crystal & space group & case & theory & remark & result \\
\hline
amorphous In-Ga oxide (In:Ga = 1:1) & - & Ga atom (with a share of the trapped electrons; neighbours O at 1.82, 1.99, 2.01 and 2.09 Å; nearest metal Ga at 2.40 Å; 2.59 Å from the defect) at interstitial H (charge -1; as a hydroxyl; nearest metals Ga at 2.6 Å, In at 2.6 Å, In at 2.6 Å, Ga at 3.1 Å and In at 3.2 Å) & r²SCAN ΔSCF & not checked against measurements; a learned potential made the glass; it may ionize in a larger cell; metals trap two of the electrons, and in HSE06 such forms are almost never as stable as charge +1; includes a lasting rearrangement of the glass; without the cell's charged background, about 0.2 eV higher per unit of positive charge & Ga 2p XPS binding energy shift vs. the mean over Ga atoms in the defect-free film -0.84 eV \\
beta-gallium oxide & C2/m & complex of Li at the Ga position and Ti at the Ga position (Li$_\text{Ga}$–Ti$_\text{Ga}$), charge 0, spin 1/2, on the Ga site with 4 O at a mean 1.84 Å and the Ga site with 6 O at a mean 2.00 Å, about C1 symmetry, nucleus: Ga with 4 O at 1.82 to 1.86 Å, 3.3 Å from the atom with the most spin & DD-PBE0 on HSE06 geometries & the isotropic part lacks core polarization & gallium-69 contact hyperfine constant -15.3 MHz; b(⁶⁹Ga) (axial hf term, A∥ = a + 2b) 0.47 MHz \\